bare W(110), HfCl4 adsorbed on a full inhibitor layer of dichlorodimethylsilane (bound by SiMe2Cl2 → SiC2H6* + 2 Cl*; 2.0 per nm²), less one molecule per cell,, 1.48 nm² cell; transition-state theory on r2SCAN+rVV10 (remark: not checked against measurements; the inhibitors move aside, over an unknown barrier; with estimated vibrations); Arrhenius activation energy of molecular desorption (250 °C) 2.87 eV; log10 of the prefactor of molecular desorption in s⁻¹ (250 °C) 18.3; log10 of the rate constant of molecular desorption in s⁻¹ (150 °C) -15.9; log10 of the rate constant of molecular desorption in s⁻¹ (250 °C) -9.4; log10 of the rate constant of molecular desorption in s⁻¹ (350 °C) -4.9
methylated a-SiO2 (SiOCH model) with 2.8 Si-CH3 and 1.4 OH per nm², methanesulfonic acid adsorbed, lateral cell area: 1.45 nm²; transition-state theory on ωB97M-V//r2SCAN+rVV10 (remark: not checked against measurements; one patch of a glass that a learned potential made; the slab may have a lower form); Arrhenius activation energy of molecular desorption (250 °C) 0.90 eV; log10 of the rate constant of molecular desorption in s⁻¹ (150 °C) 7.0; log10 of the rate constant of molecular desorption in s⁻¹ (250 °C) 9.0; log10 of the rate constant of molecular desorption in s⁻¹ (350 °C) 10.4; log10 of the rate constant of molecular desorption in s⁻¹ (450 °C) 11.4
NH2/NH-terminated amorphous Si3N4 (4.3 NH2/nm², 4.3 NH/nm²), hexanethiol adsorbed, lateral cell area: 1.16 nm²; transition-state theory on rev-vdW-DF2//r2SCAN+rVV10 (remark: not checked against measurements; one patch of a glass that a learned potential made; the slab has a lower form); Arrhenius activation energy of molecular desorption (250 °C) 0.71 eV; log10 of the rate constant of molecular desorption in s⁻¹ (150 °C) 9.4; log10 of the rate constant of molecular desorption in s⁻¹ (250 °C) 11.1; log10 of the rate constant of molecular desorption in s⁻¹ (350 °C) 12.1; log10 of the rate constant of molecular desorption in s⁻¹ (450 °C) 12.9
amorphous HfO2 surface bearing 6.7 OH groups per nm², dimethylbis(methylcyclopentadienyl)hafnium adsorbed on a full inhibitor layer of bis(dimethylamino)dimethylsilane (bound by SiMe2(NMe2)2 + H* → SiC4H12N* + C2H7N; 1.7 per nm²), lateral cell area: 1.19 nm²; transition-state theory on ωB97M-V//r2SCAN+rVV10 (remark: not checked against measurements; crowded by its periodic images; one patch of a glass that a learned potential made; with estimated vibrations); Arrhenius activation energy of molecular desorption (250 °C) 0.70 eV; log10 of the rate constant of molecular desorption in s⁻¹ (150 °C) 10.0; log10 of the rate constant of molecular desorption in s⁻¹ (250 °C) 11.6; log10 of the rate constant of molecular desorption in s⁻¹ (350 °C) 12.7
bare Ru(0001) surface, bis(ethylcyclopentadienyl)ruthenium adsorbed on a full inhibitor layer of chlorotrimethylsilane (bound by SiMe3Cl → SiC3H8Cl* + ½ H2; 1.9 per nm²), less one molecule per cell,, lateral cell area: 1.57 nm²; transition-state theory on r2SCAN+rVV10 (remark: not checked against measurements; the inhibitors move aside, over an unknown barrier; the reference layer relaxed to a lower form; with estimated vibrations); Arrhenius activation energy of molecular desorption (250 °C) 1.94 eV; log10 of the prefactor of molecular desorption in s⁻¹ (250 °C) 18.5; log10 of the rate constant of molecular desorption in s⁻¹ (150 °C) -4.7; log10 of the rate constant of molecular desorption in s⁻¹ (250 °C) -0.2; log10 of the rate constant of molecular desorption in s⁻¹ (350 °C) 2.8
amorphous Al2O3 surface bearing 7.2 OH groups per nm², bis(cyclopentadienyl)dihydridomolybdenum adsorbed on a full inhibitor layer of bis(dimethylamino)dimethylsilane (bound by SiMe2(NMe2)2 + H* → SiC4H12N* + C2H7N; 1.8 per nm²), less one molecule per cell,, lateral cell area: 1.11 nm²; transition-state theory on HSE06-D3(BJ)//r2SCAN+rVV10 (remark: not checked against measurements; one patch of a glass that a learned potential made; the slab has a lower form; with estimated vibrations); Arrhenius activation energy of molecular desorption (250 °C) 1.13 eV; log10 of the rate constant of molecular desorption in s⁻¹ (150 °C) 3.5; log10 of the rate constant of molecular desorption in s⁻¹ (250 °C) 6.1; log10 of the rate constant of molecular desorption in s⁻¹ (350 °C) 7.8